Compound; Space group; Case; Theory; Average distance from each atom to its closest neighbor [Å]; out-of-plane distance between the outermost atoms [Å]; a-axis lattice constant [Å]; Unit-cell parameter b [Å]
TiHf3Se8; No. 10; sheet, 1-layer-thick film; HSE06+D3; 2.615; 3.168; 3.696; 12.79